{"formula": "paratellurite (TeO2)", "case": "(001) face, 9.3 Å thick", "xc": "DFT-r2SCAN", "VBM depth below vacuum [eV]": 5.4}
{"formula": "cubic perovskite CsCdBr3", "xc": "DFT (LDA)", "CBM effective mass [m_0]": 0.13}
{"formula": "orthorhombic PbBr2", "sg": "Pnma", "case": "two-dimensional crystal, 1-layer-thick film", "xc": "DFT (LDA)", "CBM effective mass [m_0]": 0.30}
{"formula": "Ge2Si", "sg": "Pmn21", "case": "(100) surface, 5.9 Å film, hydrogen-capped", "xc": "rev-vdW-DF2", "VBM depth below vacuum [eV]": 4.8}
{"formula": "rhombohedral Sb2Se2Te", "sg": "R3m", "case": "two-dimensional crystal, 1-layer-thick film", "xc": "PBE+D3(BJ)", "cleaving energy [J/m2]": 0.5}
{"formula": "Pd4Au3Ag2In3", "sg": "Imm2", "case": "(010) surface, 12.6 Å film", "xc": "DFT-r2SCAN", "electron work function [eV]": 4.4}
{"formula": "ferruccite (NaBF4)", "sg": "Cmcm", "case": "(001) surface, 10.3 Å film", "xc": "DFT-r2SCAN", "mean NN distance [Å]": 1.547, "film thickness measured between the outermost atomic centers [Å]": 9.011, "separation of the closest pair of atoms [Å]": 1.389}
{"formula": "MgCdAl4O8", "sg": "F-43m", "xc": "DFT-PBE", "a-axis length [Å]": 8.333}